{"formula": "[WO2(C6H4O2)2]²⁻(aq)", "case": "distorted octahedral, singlet, ligand bound by 4 phenolic O; ligand, in any protonation state: catecholate", "xc": "B3LYP-D4/C-PCM with no outer waters", "shortest bond length from W to the ligand's phenolic O [Å]": 2.002, "longest bond length from W to the ligand's phenolic O [Å]": 2.148, "W–O distance (terminal oxo) [Å]": 1.765}